First-principles data

crystal, space group, case, theory, remark, result
CuAgIrBr6, #146, "(0001) biaxial strain, ε = -2.4%", rVV10, doubtful: the smearing may have much effect on the result, spin polarization near the Fermi level -42.96 %; highest spin magnetic moment among all atomic sites 0.314 μB
Mg3Zn5S6Te2, P3m1, -, PET-OMAD-S (machine-learned potential), -, formation energy -0.89 eV/atom